According to GGA-PBEsol, a perfect crystal of bcc Mo (smallest cell, too small to slip, elongated along the normal to (112) at 0 K without lateral cell relaxation or shear, tensile stress counted positive) has a normal stress under 0% tensile strain of -0.2 GPa, a normal stress under 3% tensile strain of 11.7 GPa, a normal stress under 6% tensile strain of 21.0 GPa, a normal stress under 9% tensile strain of 27.9 GPa, a normal stress under 12% tensile strain of 33.3 GPa and a normal stress under 15% tensile strain of 37.2 GPa.
At the r²SCAN level, the a fault with a vector of about [0.58 -0.66 0.5], which began as the Rh-rich antiphase boundary on (2 1 0) with displacement vector 1/2[1 -1 1] in CsCl-type RhAl (remark: it slid to another displacement vector as it relaxed) shows an excess volume per area (against the perfect crystal with as many atoms) of 0.32 Å, a minimum Al-Al distance of 2.77 Å, a minimum Al-Rh distance of 2.51 Å and a minimum Rh-Rh distance of 2.82 Å.